Calculated properties

Within r²SCAN, AgZn2AlSe4 (I-42m) is found to have an average Ag Bader charge of 0.32 e, an average Zn Bader charge of 0.85 e, an average Al Bader charge of 2.23 e and an average Se Bader charge of -1.06 e.
Within r²SCAN+rVV10, Cs2AgCrS4 (Fddd) is found to have a local magnetic moment on Cr of 1.20 Bohr magnetons and a local magnetic moment on S of -0.06 Bohr magnetons.
Within r²SCAN+U shifted to the HSE06 gap, BaHoCo4O7 (Cmc2_1) (remark: 4f levels left out) is found to have a computed offset of the absorption onset above the band gap of 0.04 eV, a direct-transition absorption onset at α = 10 × 10⁴ cm⁻¹ of 2.47 eV, an α_dir(589 nm) of 0.00 per μm and an ideal solar cell efficiency for a 0.5 μm thick absorber with direct absorption only of 17.7 %.
CsCaMnBr5 (C2/c) was studied in r²SCAN+U+rVV10, where its mean Mn spin moment together with the spin it induces in its surroundings equals 5 Bohr magnetons.
Ba4TiIr3O12 (R-3m) was studied in r²SCAN, where its bulk modulus B0 equals 141 GPa.
Within r²SCAN, YAu4 (I4/m) is found to have a bulk resistivity times mean free path along the axis where the product is largest of 18.0 ×10⁻¹⁶ Ω m².
K2MnP2O7 (P2_1/c) was studied in HSE06, where its computed E_gap equals 5.78 eV.
Within r²SCAN+U shifted to the HSE06 gap, RbFeF4 (Pbcm) is found to have a direct-transition absorption onset at α = 1 × 10⁴ cm⁻¹ of 5.08 eV, a computed offset of the absorption onset above the band gap of 0.20 eV, a direct-transition absorption onset at α = 10 × 10⁴ cm⁻¹ of 5.68 eV, an α_dir(589 nm) of 0.00 per μm and an ideal solar cell efficiency for a 0.5 μm thick absorber with direct absorption only of 0.0 %.